Q: What does r2SCAN give for MgBe2H6 (Ibam)?
A: The self-trapped hole (STH) level above Ev is 3.40 eV and the energy gain upon hole self-trapping is 1.20 eV.